amorphous InGaZnO4 of low density (4.75 g/cm³), Ga atom (bonded to 4 O; 3.44 Å from the defect) at interstitial H (charge -1; as a hydroxyl; nearest metals Zn at 2.5 Å, In at 2.6 Å, Zn at 2.6 Å, In at 3.0 Å and Zn at 3.0 Å) by HSE06 on r2SCAN geometries (remark: such values missed their lab check; a learned potential made the glass; it may ionize in a larger cell; metals trap two of the electrons, and in HSE06 such forms are almost never as stable as charge +1) -> ⁷¹Ga quadrupolar coupling constant C_Q 22.2 MHz